Crystal & Space group & System & Method & Remark & Formation energy E$_{f}$ [eV] \\
\hline
face-centered cubic Rh & - & neutral interstitial oxygen, 27-atom supercell, elemental reference states & SevenNet-l3i5 (machine-learned potential) & - & 0.83 \\
MoSSe & P$\bar{6}$m2 & neutral sulfur-on-molybdenum antisite (next to 6 Se), 24-atom supercell, elemental reference states & DFT-LDA & doubtful: it includes the strain energy of another functional's geometry & 4.86 \\
Ce$_{2}$S$_{6}$Zr & P$\bar{3}$m1 & neutral cerium vacancy defect, 36-atom supercell, elemental reference states & MACE-MPA-0 (machine-learned potential) & - & 7.72 \\
Mg3In2SiO8 & P1 & neutral O vacancy (site 6 of 8), 28-atom cell, from the pure elements & DFT (PBEsol) & doubtful: it relaxed to a cell whose proportions differ from the given one's by over 8% & 4.88 \\
Mo4S7Se & P3m1 & neutral Mo vacancy (site 1 of 4), 48-atom cell, from the pure elements & r2SCAN meta-GGA & doubtful: it includes the strain energy of another functional's geometry & 7.01 \\
Bi$_{2}$Mg$_{2}$Yb & P$\bar{3}$m1 & neutral interstitial oxygen, biaxially strained by -1.2% in the (0001) plane, supercell of 30 atoms, pure-element chemical potentials & MACE-MPA-0 (machine-learned potential) & - & -2.86 \\
Ag$_{5}$O$_{6}$Pb$_{2}$ & P$\bar{3}$1m & neutral oxygen vacancy defect, 26-atom supercell, elemental reference states & DFT (PBEsol) & - & 1.99 \\
GeIn$_{3}$SbSe$_{7}$ & P3m1 & neutral germanium-on-indium antisite (site 2 of 3), 36-atom supercell, elemental reference states & PET-OMat-S (machine-learned potential) & doubtful: it includes the strain energy of another functional's geometry & 1.00 \\